Computed values

Calculations on gaseous SiBr4 (name: silicon tetrabromide) with ωB97M-V//ωB97X-D3(BJ) yield a vertical ionization energy of 10.78 eV and an adiabatic ionization energy of 10.31 eV. With PBE0-D3(BJ)//ωB97X-D3(BJ), we obtain for dissociative electron attachment to gas-phase Ir(CO)(PF3) producing Ir(CO)⁻ and PF3 (remark: not checked against measurements; includes a large, rough spin-orbit shift) a thermochemical threshold energy at 0 K of 0.73 eV. With harmonic transition-state theory on rev-vdW-DF2, we obtain for the surface reaction SiFN(CH3)2(a) → SiN(CH3)2(a) + F(a) on the Si termination of hexagonal MoSi2(10-11) (remark: this method missed its lab check on barriers) a log10 of the forward rate constant in s⁻¹ (200 °C) of 5.3, a log10 of the forward rate constant in s⁻¹ (300 °C) of 6.8, a log10 of the forward rate constant in s⁻¹ (400 °C) of 7.9 and a log10 of the backward rate constant in s⁻¹ (300 °C, per site at unit coverages) of 6.4. Calculations on wurtzite AlN with 16.7% Sc on the cation sublattice ((0001) film, -2% biaxial strain, one Al40Sc8N48 SQS) with r²SCAN+rVV10 (remark: this method missed its lab check) yield an electromechanical coupling kt² of 6.5 %. Calculations on an O atom (bonded to O, and to Ru of the surface) of intact adsorbed O2 on bare Ru(0001) (coverage 0.99 per nm²) with RPBE ΔSCF on r²SCAN+rVV10 geometries (remark: at best metastable, as a reacted form is lower) yield a core-level O 1s binding energy (from the Fermi level, calibrated to one measured line) of 530.34 eV. With optB88-vdW//rev-vdW-DF2, we obtain for cyclo[C(CHC)CCHCHCH](ads) + O(ads) → cyclo[C(CHC)CCCHCH](ads) + OH(ads) on Rh(211) (remark: the same calculation in rev-vdW-DF2 missed its lab check) an activation barrier from the separately adsorbed reactants of 1.58 eV. Calculations on the aqueous cleavage of the Ge-Si bond of Ge(SiH3)(OH)2-SiH3 (a cluster model of SiGe) by HF2⁻ (4 further explicit waters, etchant at 1 mol/L, an alternative to the lowest path found, associative path) with ωB97M-V/C-PCM//B3LYP-D4 (remark: this method missed its lab check; ωB97M-V's barriers for Ge and SiGe are far above those from measured etch rates) yield a Gibbs energy barrier at 25 °C (largest rise from the reactants or any minimum reached first) of 133.1 kJ/mol. Calculations on gaseous WF5(NEt2)⁺ (doublet, cation of: (diethylamido)pentafluorotungsten) with ωB97X-D3(BJ) (remark: the ion is at best metastable) yield a largest F-W-N angle of 180 degrees. With B2GP-PLYP-D3(BJ)//ωB97X-D3(BJ), we obtain for the gas-phase dissociative electron attachment e⁻ + Si(OH)2(OEt) → Si(OH)(OEt) + OH⁻ (remark: not checked against measurements) a thermochemical threshold energy at 0 K of 1.66 eV. With GGA-PBEsol, we obtain for randomly placed Si atoms on Os sites in OsSi (Pm-3m) (6.1 defects per 100 lattice sites, i.e. 12% of the Os sublattice) (remark: many defects may have changed form on relaxing) a typical distance from Os to the nearest Os of 2.93 Å, a typical distance from Os to the nearest Si of 2.48 Å and a typical distance from Si to the nearest Si of 2.58 Å. With transition-state theory on PBE0-D3(BJ) on r²SCAN+rVV10 geometries, we obtain for one triplet O2 molecule in a-SiO2 (1 OH per 6 Si, Si36O75H6 supercell) (remark: not checked against measurements; the glass is a bond-switching model; the search can miss sites where the gas takes an electron or reacts; uncertain by an order of magnitude or more; a real film may be far more permeable) a log10 of the permeability in mol/(m s Pa) (dilute gas, 25 °C, median over 5 cells) of -29.5, a log10 of the permeability in mol/(m s Pa) (dilute gas, 200 °C, median over 5 cells) of -23.9 and a log10 of the permeability in mol/(m s Pa) (dilute gas, 400 °C, median over 5 cells) of -21.1. With r²SCAN+rVV10, we obtain for a C atom (in C2H6Al; bonded to 3 H and Al; one of 2 alike) of reacted AlMe3 (split into C2H6Al (on O) and CH3 (on Mo)) on Mo(110)-(2×1) with 0.5 ML of O in threefold hollow sites (coverage 0.89 × 10¹⁴ cm⁻²) (remark: other products may be lower) a shortest bond length C-H of 1.09 Å, a longest bond length C-H of 1.10 Å, a bond length C-Al of 1.95 Å and a height above the adsorbate-free surface's top heavy atom of 2.6 Å. Calculations on interstitial W in ScAl7N8 (Cm) (an ordered alloy) with HSE (remark: a lower state may be missing; spin-orbit coupling matters here, and is left out; less sure for a partly filled d or f shell; the host's gap may be too narrow; this method missed its lab check) yield a transition level above valence band (+2/+1) of 2.96 eV, a transition level below conduction band (+2/+1) of 2.42 eV, a transition level above valence band (+1/0) of 4.14 eV and a transition level below conduction band (+1/0) of 1.23 eV. With ωB97M-V/SMD//B3LYP-D4, we obtain for the second transition state in the aqueous cleavage of the Ga-O bond of Ga(OH)2(H2O)-OSn(OH)3 (a cluster model of an oxide of In, Ga, Zn or Sn, such as IGZO or ITO) by HCl (3 further explicit waters, etchant at 1 mol/L, its parts already together, a path on which the metal first binds the new group; at this point: Ga-O breaks) (remark: the vibrations don't confirm a saddle) a Ga-O Wiberg bond order (bond to the leaving group) of 0.08, an intrinsic atomic orbital charge on the central Ga of 1.20 e and an intrinsic atomic orbital charge on the leaving O of -0.86 e. Calculations on gaseous WCl(OH) (name: chloro(hydroxo)tungsten) with ωB97M-V//ωB97X-D3(BJ) yield a W 6s share of the extra electron's orbital in the relaxed anion of 64 %, a W 5d share of the extra electron's orbital in the relaxed anion of 30 %, a share of the extra electron's orbital in the relaxed anion that lies outside the free atoms' occupied shells of 5 % and a root-mean-square radius of the extra electron's orbital in the relaxed anion of 2.1 Å. With transition-state theory on HSE06-D3(BJ)//r²SCAN+rVV10 with a CCSD(T) cluster correction, we obtain for the reaction Si2H6(g) → Si2H5* + H* (dissociative adsorption) at the two atoms of one dimer (bare Si and bare Si) on chlorine-passivated (2×1) reconstruction of the silicon (001) surface, outside the reaction site (2.36 nm² simulation cell) (remark: r2SCAN+rVV10 missed its lab check on barriers) a log10 of the rate of crossing the barrier in s⁻¹ (from the gas at 1 Torr, per free site, 400 °C) of 3.6, a log10 of the rate of crossing the barrier in s⁻¹ (from the gas at 1 Torr, per free site, 600 °C) of 3.1, a log10 of the rate of crossing the barrier in s⁻¹ (from the gas at 1 Torr, per free site, 800 °C) of 2.9, a log10 of the rate of crossing the barrier in s⁻¹ (from the gas at 1 Torr, per free site, 1000 °C) of 2.8, a log10 of the rate constant of crossing the barrier in s⁻¹ (from the adsorbed state, 400 °C) of 9.9 and a log10 of the rate constant of crossing the barrier in s⁻¹ (from the adsorbed state, 600 °C) of 10.5. With one-shot HSE06 on r²SCAN+rVV10 orbitals and geometries, we obtain for a free-standing (201) film of 5 cation layers cut from antipolar orthorhombic (Pbca) ZrO2 (indexed on a 10.1 × 5.3 × 5.1 Å cell, bare) (remark: not checked against measurements; it may have no barrier to the lower form; only metastable; the k-mesh can miss a band edge) an ionisation energy (face with the higher vacuum level) of 6.99 eV, an ionisation energy (face with the lower vacuum level) of 6.71 eV, an electron affinity (face with the higher vacuum level) of 2.15 eV, an electron affinity (face with the lower vacuum level) of 1.87 eV and a calculated band gap (counting any surface states) of 4.84 eV. Calculations on an isolated pair of neutral Cl and Fe atoms (lowest electronic state found, head-on collision, by centre-of-mass energy) with scalar-relativistic CCSD(T) (remark: not checked against measurements) yield a distance of closest approach (at 10 eV) of 1.367 Å, a distance of closest approach (at 30 eV) of 1.158 Å, a distance of closest approach (at 100 eV) of 0.892 Å, a distance of closest approach (at 300 eV) of 0.691 Å, a distance of closest approach (at 1000 eV) of 0.4752 Å and a distance of closest approach (at 3000 eV) of 0.3184 Å. With HSE, we obtain for antimony on the aluminum site in alpha-Al2O3 (charge -1, spin 1/2, about C3 symmetry, nucleus: Al with 6 O at 1.88 to 2.00 Å, 3.17 Å from the atom with the most spin) a quadrupole coupling eQVzz/h of ²⁷Al of 2.56 MHz, a field-gradient asymmetry η of 0.00, a net spin on the atom (in its Voronoi cell) of 0.026 electrons, a net p spin on the atom (in its PAW sphere) of 0.001 electrons and a net d spin on the atom (in its PAW sphere) of 0.002 electrons. Calculations on a Zn atom (bonded to 4 O; 3.76 Å from the defect) at interstitial H (charge +1; as a hydroxyl; nearest metals Ga at 2.3 Å, Zn at 2.6 Å, Zn at 2.8 Å, Ga at 3.3 Å and In at 3.5 Å) in underdense amorphous InGaZnO4 of density 5.24 g/cm³ with LAK on r²SCAN geometries (remark: such values missed their lab check; a learned potential made the glass) yield a quadrupole coupling C_Q of ⁶⁷Zn of -20.7 MHz. Calculations on the initial uptake of bis(tert-butylimido)bis(dimethylamido)molybdenum with no inhibitor on bare Mo(110) vs. AlN(0001), surface Al atoms ¾ NH2-capped and ¼ NH3-capped (p_precursor = 10 Pa) with transition-state theory on r²SCAN+rVV10 (no better than guessing on published processes) (remark: this method missed its lab check on sticking probabilities; first steps on ideal surfaces, not a film's selectivity; this approach missed its lab check on selectivity; uptake on AlN may be too low; uptake on Mo(110) may be too high) yield a log10 of the uptake rate on Mo(110) over that on AlN (150 °C) of 13.9, a log10 of the uptake rate on Mo(110) over that on AlN (250 °C) of 13.1 and a log10 of the uptake rate on Mo(110) over that on AlN (350 °C) of 12.5. With r²SCAN+rVV10, we obtain for Ba-doped tetragonal (P42/nmc) Hf0.5Zr0.5O2 with Ba on 6.25% of cation sites and compensating vacancies on 3.12% of O sites (in-plane lattice fixed to the polar phase's (001) plane at -2% biaxial strain, most stable orientation of this phase, one Hf15Zr15Ba2O62 special quasirandom structure) (remark: the tetragonal cell is distorted, and is tetragonal only on average) a mean Bader charge of Ba of 1.54 e, a mean Bader charge of Hf of 2.72 e, a mean Bader charge of Zr of 2.68 e and a mean Bader charge of O of -1.36 e. With one-shot HSE06 on r²SCAN+rVV10 orbitals and geometries, we obtain for a substrate-free HfO2 film with a thickness of 3 cation layers, cut parallel to the (001) plane of the polar Pca21 crystal (c as the polar axis, unpassivated) (remark: this method missed its lab check; it may have no barrier to the lower form; only metastable; the k-mesh can miss a band edge) an ionisation energy (from the bulk band edge, polarization's positive face) of 7.11 eV and an ionisation energy (from the bulk band edge, polarization's negative face) of 9.73 eV. Calculations on RuO4/C54-TiSi2(001), clean surface (coverage 0.64 per nm², reacted: split into RuO3 (on Si and Ti) and O (on Si and Ti), 1 Ru-O bond opened) with optB88-vdW (remark: not checked against measurements; the thin slab distorts; the surface is metastable, as it has a lower form; other products may be lower) yield a reactive adsorption energy from the gas (negative if exothermic) of -10.62 eV.